Computed values

Q: What does DFT-PBEsol give for neutral V_Pt (next to 4 Pt, 7 Zn and 1 Zr) in ZrPt6Zn5 (space group C2/m, No. 12) (36 atoms per supercell)?
A: The average DOS within approximately ±0.4 eV of the Fermi level is 0.286 states/eV per atom.

Q: What does PBEsol0 give for Al3PAsSb (space group C222, No. 21)?
A: The calculated largest E_g near the Fermi energy is 2.134 eV and the calculated highest occupied to lowest unoccupied eigenvalue gap is 2.134 eV.

Task: estimate the PET-MAD-S 1.6 (machine-learned potential) result for HfAg4Zn5 (space group P4/mmm, No. 123).
Answer: lowest zone-center optical phonon frequency (negative if imaginary) 48.07 cm-1

Task: estimate the DFT-HSE06 result for Cl_Se in ScAuSnS2Se (space group Cmcm, No. 63) (1 out of 6) (remark: doubtful).
Answer: substitution energy E_sub 0.0 eV

Q: What does DFT-HSE06 give for Hf2CSn(11-20) (space group R3m, No. 160) (film 4.9 angstroms in thickness) (remark: doubtful: it includes the strain energy of another functional's geometry)?
A: The specific surface energy is 2.2 J m⁻².

Q: What does DFT-PBEsol give for Mg_Au (site 1 of 2) in KAuCl4 (space group P2_1/c, No. 14) (1 out of 4)?
A: The net spin magnetic moment per cell is 1 μB and the max. atomic spin moment m_s is 0.406 μB.

Task: estimate the ωB97X result for neutral V_Zn in ordered Mg0.75Zn0.25O (space group Imm2, No. 44) (32 atoms per supercell) (remark: doubtful: the moment doesn't fit the electron count, so bands are partly filled on this k-mesh).
Answer: calculated largest E_g near the Fermi energy 3.697 eV, calculated highest occupied to lowest unoccupied eigenvalue gap 0.000 eV, net spin magnetic moment per cell 1.25 μB and max. atomic spin moment m_s 0.477 μB

Task: estimate the AM05 result for a neutral Co vacancy in CoCuAl6 (space group Pmmm) (32-atom cell, from the pure elements) (remark: doubtful: it includes the strain energy of another functional's geometry).
Answer: E_f 1.6 eV

Task: estimate the BEEF-vdW result for Hf_Zr in ZrIr3B4 (space group P6_3/m, No. 176) (with 16.7% hafnium).
Answer: average DOS within approximately ±0.4 eV of the Fermi level 0.277 states/eV per atom

Q: What does DFT-r2SCAN give for InAl3As3Sb(11-20) (space group R3m, No. 160) (film 4.2 angstroms in thickness)?
A: The specific surface energy is 0.5 J m⁻².

Q: What does SevenNet-0 (machine-learned potential) give for Fe2Ir(001) (space group Cmcm, No. 63) (film 6.0 angstroms in thickness) (remark: not the ground state)?
A: The specific surface energy is 1.8 J m⁻².

Task: estimate the r2SCAN+SOC result for TaMo8(110) (space group I4/mmm, No. 139) (film 20.0 angstroms in thickness).
Answer: work function Φ 4.5 eV

Q: What does DFT-r2SCAN give for a neutral Ag vacancy (site 3 of 3) in Ag5Zn2Ga4 (space group P-1) (33-atom cell)?
A: The average outward displacement of the defect's nearest neighbors is -0.055 Å and the maximum displacement of a host atom from its unrelaxed position is 0.207 Å.

Task: estimate the DFT-r2SCAN result for ordered Ba0.8Sr0.2Au(110) (space group P4/mmm, No. 123) (film 11.0 angstroms in thickness).
Answer: work function Φ 2.3 eV

Q: What does DFT-HSE06 give for BaMgSnAs2 (space group Cmc21)?
A: The average DOS within approximately ±0.2 eV of the Fermi level is 0.067 states/eV per atom.

Q: What does DFT-PBEsol give for Ba3Al2O6 (space group I4/mmm, No. 139)?
A: The volume per atom is 15 Å³/atom.

Q: What does DFT-r2SCAN give for M-YTaO4(110) (space group C2/c, No. 15) (film 9.5 angstroms in thickness)?
A: The specific surface energy is 1.2 J m⁻².

Task: estimate the DFT-HSE06 result for NaAlI4(100) (space group I-4, No. 82) (film 17.8 angstroms in thickness).
Answer: E_vac − E_VBM 7.2 eV

Task: estimate the DFT-r2SCAN result for Cd6S4SeTe (space group R3, No. 146).
Answer: a-axis length 7.389 Å and lattice constant c 20.87 Å

Task: estimate the DFT-PBEsol result for neutral H_i in AgCuO2 (space group P6_3/mmc, No. 194) (pure-element reservoirs, 32-atom supercell) (remark: doubtful).
Answer: E_f -0.6 eV

Q: What does rVV10 give for neutral V_Se (next to 2 Ti and 1 W) in W2TiMoSe8 (space group Pmm2, No. 25) (pure-element reservoirs, 24-atom supercell)?
A: The E_f is 1.8 eV.

Q: What does DFT-PBEsol give for O substituting for N (site 3 of 6) in ScAl2B3N6 (space group Cm) (16.7% O) (remark: doubtful: the moment doesn't fit the electron count, so bands are partly filled on this k-mesh)?
A: The net spin magnetic moment per cell is 0.555 μB and the max. atomic spin moment m_s is 0.146 μB.

Task: estimate the DFT-HSE06 result for Rh3Cu(11-20) (space group R-3m, No. 166) (film 5.3 angstroms in thickness).
Answer: work function Φ 4.7 eV

Q: What does DFT-r2SCAN give for neutral V_Ag (10-fold site) in Ag4Zn2Al (space group Cmmm, No. 65) (pure-element reservoirs, 28-atom supercell)?
A: The E_f is 0.7 eV.